Computed values

Crystal & Case & Functional & Remark & Result \\
\hline
clean TiN(100) & MoCl5 adsorbed on a full inhibitor layer of trimethoxy(phenyl)silane (bound by SiPh(OMe)3 → SiC8H11O2* + CH3O*; 1.1 per nm²), less one molecule per cell,, 1.78 nm² supercell & transition-state theory on optB88-vdW//r2SCAN+rVV10 & not checked against measurements; with estimated vibrations & Arrhenius activation energy of molecular desorption (400 °C) 6.40 eV; log10 of the rate constant of molecular desorption in s⁻¹ (250 °C) -42.4; log10 of the rate constant of molecular desorption in s⁻¹ (400 °C) -28.6; log10 of the rate constant of molecular desorption in s⁻¹ (550 °C) -19.9 \\
clean copper (111) surface & (cyclopentadienyl)tris(dimethylamido)hafnium adsorbed on a full inhibitor layer of iodoethane (bound by EtI → C2H5* + I*; 2.7 per nm²), less one molecule per cell,, 1.48 nm² supercell & transition-state theory on r2SCAN+rVV10 & not checked against measurements; with estimated vibrations & Arrhenius activation energy of molecular desorption (250 °C) 1.08 eV; log10 of the prefactor of molecular desorption in s⁻¹ (250 °C) 19.1; log10 of the rate constant of molecular desorption in s⁻¹ (150 °C) 6.3; log10 of the rate constant of molecular desorption in s⁻¹ (250 °C) 8.7; log10 of the rate constant of molecular desorption in s⁻¹ (350 °C) 10.4 \\
dried amorphous SiO2 surface exposing strained Si sites (free OH density 1.4 nm⁻²) & Ge2H6 adsorbed, 1.45 nm² supercell & transition-state theory on r2SCAN+rVV10 & not checked against measurements; one patch of a glass that a learned potential made; the slab has a lower form & Arrhenius activation energy of molecular desorption (250 °C) 0.41 eV; log10 of the prefactor of molecular desorption in s⁻¹ (250 °C) 16.0; log10 of the rate constant of molecular desorption in s⁻¹ (150 °C) 11.1; log10 of the rate constant of molecular desorption in s⁻¹ (250 °C) 12.0; log10 of the rate constant of molecular desorption in s⁻¹ (350 °C) 12.6; log10 of the rate constant of molecular desorption in s⁻¹ (450 °C) 13.1 \\
amorphous HfO2 surface with an OH density of 6.7 nm⁻² & tris(dimethylamino)(methyl)silane adsorbed, 1.19 nm² supercell & transition-state theory on optB88-vdW//r2SCAN+rVV10 & not checked against measurements; one patch of a glass that a learned potential made & Arrhenius activation energy of molecular desorption (250 °C) 1.24 eV; log10 of the rate constant of molecular desorption in s⁻¹ (150 °C) 5.0; log10 of the rate constant of molecular desorption in s⁻¹ (250 °C) 7.8; log10 of the rate constant of molecular desorption in s⁻¹ (350 °C) 9.7; log10 of the rate constant of molecular desorption in s⁻¹ (450 °C) 11.1 \\
amorphous InGaZnO4 surface with an OH density of 6.9 nm⁻² & tetrakis(dimethylamido)hafnium adsorbed on a full inhibitor layer of aniline (bound by aniline + OH* → C6H6N* + H2O; 4.3 per nm²), 1.16 nm² supercell & transition-state theory on r2SCAN+rVV10 & not checked against measurements; one patch of a glass that a learned potential made; the slab has a lower form; with estimated vibrations & Arrhenius activation energy of molecular desorption (250 °C) 0.74 eV; log10 of the prefactor of molecular desorption in s⁻¹ (250 °C) 19.1; log10 of the rate constant of molecular desorption in s⁻¹ (150 °C) 10.3; log10 of the rate constant of molecular desorption in s⁻¹ (250 °C) 12.0 \\
bare W(110) & pentakis(dimethylamido)tantalum adsorbed on a full inhibitor layer of aniline (bound by aniline → C6H6N* + ½ H2; 2.0 per nm²), 1.48 nm² cell & transition-state theory on optB88-vdW//r2SCAN+rVV10 & not checked against measurements; with estimated vibrations & Arrhenius activation energy of molecular desorption (250 °C) 1.15 eV; log10 of the rate constant of molecular desorption in s⁻¹ (150 °C) 5.9; log10 of the rate constant of molecular desorption in s⁻¹ (250 °C) 8.5; log10 of the rate constant of molecular desorption in s⁻¹ (350 °C) 10.3 \\
native copper oxide modeled as Cu2O(100) with 5.6 bridging OH nm⁻² & butanal adsorbed, 1.43 nm² supercell & transition-state theory on optB88-vdW//r2SCAN+rVV10 & not checked against measurements & Arrhenius activation energy of molecular desorption (250 °C) 0.65 eV; log10 of the rate constant of molecular desorption in s⁻¹ (150 °C) 9.0; log10 of the rate constant of molecular desorption in s⁻¹ (250 °C) 10.5; log10 of the rate constant of molecular desorption in s⁻¹ (350 °C) 11.5; log10 of the rate constant of molecular desorption in s⁻¹ (450 °C) 12.2 \\
amorphous Si3N4 with 4.3 NH2 and 4.3 NH per nm², carrying the product of N-H* + MoO2Br2 → N-MoO2Br* + HBr & H2 adsorbed, 1.16 nm² cell & transition-state theory on rev-vdW-DF2//r2SCAN+rVV10 & not checked against measurements; one patch of a glass that a learned potential made; the precursor's own reaction is doubtful; the slab has a lower form & Arrhenius activation energy of molecular desorption (250 °C) 0.02 eV; log10 of the rate constant of molecular desorption in s⁻¹ (150 °C) 12.6; log10 of the rate constant of molecular desorption in s⁻¹ (250 °C) 12.7; log10 of the rate constant of molecular desorption in s⁻¹ (350 °C) 12.7; log10 of the rate constant of molecular desorption in s⁻¹ (450 °C) 12.7 \\
amorphous TiO2 surface with an OH density of 4.1 nm⁻² & MoO2Cl2 adsorbed on a full inhibitor layer of butylphosphonic acid (bound by BuPO3H2 + OH* → PC4H10O3* + H2O; 3.4 per nm²), less one molecule per cell,, 1.46 nm² supercell & transition-state theory on rev-vdW-DF2//r2SCAN+rVV10 & not checked against measurements; one patch of a glass that a learned potential made; the reference layer relaxed to a lower form; with estimated vibrations & Arrhenius activation energy of molecular desorption (400 °C) 0.75 eV; log10 of the rate constant of molecular desorption in s⁻¹ (250 °C) 10.6; log10 of the rate constant of molecular desorption in s⁻¹ (400 °C) 12.3 \\
clean molybdenum (110) surface & MoCl5 adsorbed on a full inhibitor layer of pyridine (bound by pyridine → C5H4N* + ½ H2; 4.6 per nm²), less one molecule per cell,, 1.54 nm² supercell & transition-state theory on r2SCAN+rVV10 & not checked against measurements; the adsorbed precursor is ionized, so this holds only at about one per cell; with estimated vibrations & Arrhenius activation energy of molecular desorption (400 °C) 2.44 eV; log10 of the prefactor of molecular desorption in s⁻¹ (400 °C) 16.8; log10 of the rate constant of molecular desorption in s⁻¹ (250 °C) -6.6; log10 of the rate constant of molecular desorption in s⁻¹ (400 °C) -1.4; log10 of the rate constant of molecular desorption in s⁻¹ (550 °C) 1.9 \\
amorphous Al2O3 surface with an OH density of 7.2 nm⁻² & MoOF4 adsorbed on a full inhibitor layer of bis(dimethylamino)dimethylsilane (bound by SiMe2(NMe2)2 + H* → SiC4H12N* + C2H7N; 1.8 per nm²), 1.11 nm² supercell & transition-state theory on rev-vdW-DF2//r2SCAN+rVV10 & not checked against measurements; one patch of a glass that a learned potential made; the slab has a lower form; with estimated vibrations & Arrhenius activation energy of molecular desorption (400 °C) 1.01 eV; log10 of the rate constant of molecular desorption in s⁻¹ (250 °C) 7.8; log10 of the rate constant of molecular desorption in s⁻¹ (400 °C) 10.0; log10 of the rate constant of molecular desorption in s⁻¹ (550 °C) 11.4 \\
wz-CoO(0001) with 5.7 bridging OH nm⁻², as a model of the native oxide on cobalt & MoO2Cl2 adsorbed on a full inhibitor layer of acetic acid (bound by AcOH + OH* → C2H3O2* + H2O; 5.7 per nm²), less one molecule per cell,, 1.40 nm² supercell & transition-state theory on r2SCAN+rVV10 & not checked against measurements; with estimated vibrations & Arrhenius activation energy of molecular desorption (400 °C) 1.85 eV; log10 of the prefactor of molecular desorption in s⁻¹ (400 °C) 17.3; log10 of the rate constant of molecular desorption in s⁻¹ (250 °C) -0.6; log10 of the rate constant of molecular desorption in s⁻¹ (400 °C) 3.4; log10 of the rate constant of molecular desorption in s⁻¹ (550 °C) 5.9 \\
bare Ru(0001) & MoO2Cl2 adsorbed on a full inhibitor layer of bis(dimethylamino)dimethylsilane (bound by SiMe2(NMe2)2 → SiC6H17N2* + ½ H2; 1.9 per nm²), less one molecule per cell,, 1.57 nm² cell & transition-state theory on optB88-vdW//r2SCAN+rVV10 & not checked against measurements; with estimated vibrations & Arrhenius activation energy of molecular desorption (400 °C) 2.98 eV; log10 of the rate constant of molecular desorption in s⁻¹ (250 °C) -11.3; log10 of the rate constant of molecular desorption in s⁻¹ (400 °C) -4.9; log10 of the rate constant of molecular desorption in s⁻¹ (550 °C) -0.9 \\
clean cobalt (0001) surface & MoO2Br2 adsorbed, 0.84 nm² supercell & transition-state theory on r2SCAN+rVV10 & the adsorbed molecule has a nearly broken bond & Arrhenius activation energy of molecular desorption (250 °C) 3.02 eV; log10 of the prefactor of molecular desorption in s⁻¹ (250 °C) 17.4; log10 of the rate constant of molecular desorption in s⁻¹ (150 °C) -18.6; log10 of the rate constant of molecular desorption in s⁻¹ (250 °C) -11.7; log10 of the rate constant of molecular desorption in s⁻¹ (350 °C) -7.0; log10 of the rate constant of molecular desorption in s⁻¹ (450 °C) -3.7 \\
amorphous MoO3 with 4.1 OH per nm² (a model of molybdenum's native oxide) & MoOF4 adsorbed, 1.46 nm² cell & transition-state theory on ωB97M-V//r2SCAN+rVV10 & not checked against measurements; one patch of a glass that a learned potential made & Arrhenius activation energy of molecular desorption (250 °C) 0.81 eV; log10 of the rate constant of molecular desorption in s⁻¹ (150 °C) 7.2; log10 of the rate constant of molecular desorption in s⁻¹ (250 °C) 9.1; log10 of the rate constant of molecular desorption in s⁻¹ (350 °C) 10.3; log10 of the rate constant of molecular desorption in s⁻¹ (450 °C) 11.2 \\
bare C54-TiSi2(001) & bis(dimethylamino)dimethylsilane adsorbed, 1.57 nm² cell & transition-state theory on optB88-vdW//r2SCAN+rVV10 & not checked against measurements; the slab has a lower form & Arrhenius activation energy of molecular desorption (250 °C) 1.22 eV; log10 of the rate constant of molecular desorption in s⁻¹ (150 °C) 5.0; log10 of the rate constant of molecular desorption in s⁻¹ (250 °C) 7.8; log10 of the rate constant of molecular desorption in s⁻¹ (350 °C) 9.7; log10 of the rate constant of molecular desorption in s⁻¹ (450 °C) 11.0 \\
hydroxylated m-ZrO2(-111) with 4.5 bridging OH/nm² & trichloro(cyclopentadienyl)hafnium adsorbed, 1.33 nm² supercell & transition-state theory on HSE06-D3(BJ)//r2SCAN+rVV10 & not checked against measurements; includes a rearrangement of the surface & Arrhenius activation energy of molecular desorption (250 °C) 3.21 eV; log10 of the rate constant of molecular desorption in s⁻¹ (150 °C) -19.3; log10 of the rate constant of molecular desorption in s⁻¹ (250 °C) -12.0; log10 of the rate constant of molecular desorption in s⁻¹ (350 °C) -7.0; log10 of the rate constant of molecular desorption in s⁻¹ (450 °C) -3.5 \\
amorphous WO3 with 4.1 OH per nm² (a model of tungsten's native oxide) & butanal adsorbed, 1.46 nm² cell & transition-state theory on r2SCAN+rVV10 & not checked against measurements; one patch of a glass that a learned potential made & Arrhenius activation energy of molecular desorption (250 °C) 0.96 eV; log10 of the prefactor of molecular desorption in s⁻¹ (250 °C) 17.3; log10 of the rate constant of molecular desorption in s⁻¹ (150 °C) 5.9; log10 of the rate constant of molecular desorption in s⁻¹ (250 °C) 8.1; log10 of the rate constant of molecular desorption in s⁻¹ (350 °C) 9.6; log10 of the rate constant of molecular desorption in s⁻¹ (450 °C) 10.6 \\
hydroxylated wurtzite ZnO(0001) (5.6 bridging OH/nm²) & MoO2Cl2 adsorbed, 1.08 nm² supercell & transition-state theory on r2SCAN+rVV10 & not checked against measurements; includes a rearrangement of the surface; the polar slab has an unscreened field & Arrhenius activation energy of molecular desorption (250 °C) 3.49 eV; log10 of the prefactor of molecular desorption in s⁻¹ (250 °C) 18.2; log10 of the rate constant of molecular desorption in s⁻¹ (150 °C) -23.4; log10 of the rate constant of molecular desorption in s⁻¹ (250 °C) -15.4; log10 of the rate constant of molecular desorption in s⁻¹ (350 °C) -10.0; log10 of the rate constant of molecular desorption in s⁻¹ (450 °C) -6.2 \\
amorphous Ta2O5 surface with an OH density of 4.7 nm⁻² & H2O adsorbed on a full inhibitor layer of aniline (bound by aniline + OH* → C6H6N* + H2O; 3.9 per nm²), 1.27 nm² supercell & transition-state theory on optB88-vdW//r2SCAN+rVV10 & r2SCAN+rVV10 missed its lab check on layers' densities and losses; one patch of a glass that a learned potential made; the slab has a lower form & Arrhenius activation energy of molecular desorption (250 °C) 0.73 eV; log10 of the rate constant of molecular desorption in s⁻¹ (150 °C) 7.4; log10 of the rate constant of molecular desorption in s⁻¹ (250 °C) 9.1; log10 of the rate constant of molecular desorption in s⁻¹ (350 °C) 10.2; log10 of the rate constant of molecular desorption in s⁻¹ (450 °C) 11.0 \\